Q: What does HSE give for LiSrSeCl in R-3m?
A: The computed Eg is 4.41 eV.